Task: estimate the DFT-LDA result for ordered Sr₂OI₀.₅Br₁.₅ in Cm (remark: doubtful: it includes the strain energy of another functional's geometry).
Answer: energy relative to the composition-weighted average of Sr₂OI₂ and Sr₂OBr₂ in their Ibam forms 7.845 meV/atom